Simulation summary

We ran DFT (r2SCAN) on the Mössbauer signal from 121Sb nuclei in Sc4SbP2 (space group No. 63) and found that its isomer shift against InSb (Sb) is 1.48 mm/s, its quadrupole coupling (Sb) is 4.49 mm/s, its field gradient Vzz (Sb) is -10.2 ×10²¹ V/m² and its field gradient's asymmetry (Sb) is 0.61. When the Mössbauer signal from 121Sb nuclei in In4GeSb2Te (space group No. 121) is calculated with r2SCAN+rVV10, the isomer shift against InSb (Sb) is 0.48 mm/s, the quadrupole coupling (Sb) is -0.60 mm/s, the field gradient Vzz (Sb) is 1.38 ×10²¹ V/m² and the field gradient's asymmetry (Sb) is 0.00. We ran DFT (r2SCAN) on the 121Sb Mössbauer spectrum of La8Sn5Sb (space group I-4) and found that its isomer shift against InSb (Sb) is 1.15 mm/s, its quadrupole coupling (Sb) is -3.38 mm/s, its field gradient Vzz (Sb) is 7.71 ×10²¹ V/m² and its field gradient's asymmetry (Sb) is 0.00. We ran r2SCAN+rVV10 on the 121Sb Mössbauer spectrum of Cs2TlSb2Cl9 (space group P-3m1) and found that its isomer shift against InSb (Sb) is -9.61 mm/s, its quadrupole coupling (Sb) is 1.96 mm/s, its field gradient Vzz (Sb) is -4.47 ×10²¹ V/m² and its field gradient's asymmetry (Sb) is 0.00. When the 121Sb Mössbauer spectrum of KHgSbBr6 (space group P312) is calculated with r2SCAN+rVV10, the isomer shift against InSb (Sb) is -9.90 mm/s, the quadrupole coupling (Sb) is -0.02 mm/s, the field gradient Vzz (Sb) is 0.041 ×10²¹ V/m² and the field gradient's asymmetry (Sb) is 0.00. We ran DFT (r2SCAN) on the Mössbauer signal from 121Sb nuclei in Ag14ZnSb (space group No. 38) and found that its isomer shift against InSb (Sb) is -1.65 mm/s and its quadrupole coupling (Sb) is 0.81 mm/s. We ran r2SCAN+rVV10 on the 121Sb Mössbauer spectrum of Sr10Bi3Sb3 (space group P-62m) and found that its isomer shift against InSb (Sb) is 1.28 mm/s, its quadrupole coupling (Sb) is -2.07 mm/s, its field gradient Vzz (Sb) is 4.72 ×10²¹ V/m² and its field gradient's asymmetry (Sb) is 0.92. When the Mössbauer signal from 121Sb nuclei in Rb2NaAlSb2 (space group No. 72) is calculated with r2SCAN+rVV10, the isomer shift against InSb (Sb) is 1.00 mm/s, the quadrupole coupling (Sb) is 6.66 mm/s, the field gradient Vzz (Sb) is -15.2 ×10²¹ V/m² and the field gradient's asymmetry (Sb) is 0.20. We ran DFT (r2SCAN) on the Mössbauer signal from 121Sb nuclei in CeVSbO6 (space group No. 163) and found that its isomer shift against InSb (Sb) is 7.69 mm/s, its quadrupole coupling (Sb) is -1.40 mm/s, its field gradient Vzz (Sb) is 3.19 ×10²¹ V/m² and its field gradient's asymmetry (Sb) is 0.00. We ran DFT (r2SCAN) on the Mössbauer signal from 121Sb nuclei in Sr2CaSbO6 (space group No. 12) and found that its isomer shift against InSb (Sb) is 8.51 mm/s, its quadrupole coupling (Sb) is 0.48 mm/s, its field gradient Vzz (Sb) is -1.09 ×10²¹ V/m² and its field gradient's asymmetry (Sb) is 0.56. We ran DFT (r2SCAN) on the Mössbauer signal from 121Sb nuclei in Sc2SbS (space group No. 160) and found that its isomer shift against InSb (Sb) is 1.13 mm/s, its quadrupole coupling (Sb) is 1.74 mm/s, its field gradient Vzz (Sb) is -3.97 ×10²¹ V/m² and its field gradient's asymmetry (Sb) is 0.00. We ran DFT (r2SCAN) on the Mössbauer signal from 121Sb nuclei in Ba3CoSb2O9 (space group No. 164) and found that its isomer shift against InSb (Sb) is 7.53 mm/s, its quadrupole coupling (Sb) is -2.18 mm/s, its field gradient Vzz (Sb) is 4.97 ×10²¹ V/m² and its field gradient's asymmetry (Sb) is 0.05.